[r²SCAN] BeCo2Ti (Fm-3m): calculated E_gap = 0.00 eV
[revPBE+D3(BJ)] ilmenite-type lithium metaarsenate(11-20) slab (R-3), 7.2 Å film: calculated E_gap = 2.74 eV
[GGA-PBEsol] ordered InSb0.5As0.5 (P-4m2), Mg_In, 1 in 16: a-axis length = 4.433 Å, c lattice constant = 6.347 Å, mean distance between the dopant and its 4 nearest neighbours = 2.695 Å, relative variation of the volume per atom = -0.590 %
[MS2] AuLaO2 (P63/mmc): calculated largest Eg near the Fermi energy = 2.623 eV, calculated HOMO-LUMO gap = 2.623 eV
[r²SCAN] B27 titanium monosilicide: DOS within ~0.4 eV of EF = 0.376 states/eV per atom
[HSE] Bi2GeTe4, Br_Te (next to 6 Bi) in a sheet, under +3% of biaxial strain in its plane, 6.25% Br (remark: doubtful: the step to a band edge, which was taken from another method's bands, may not hold here): work function φ = 4.24 eV
[GGA-PBE] ordered HfS0.75Se1.25, sheet: electron affinity = 5.00 eV
[revPBE+D3] Cu2GaInO4 (P-3m1), V_In^0, 32-atom cell, from the pure elements (remark: doubtful: it includes the strain energy of another functional's geometry): defect formation energy = 5.80 eV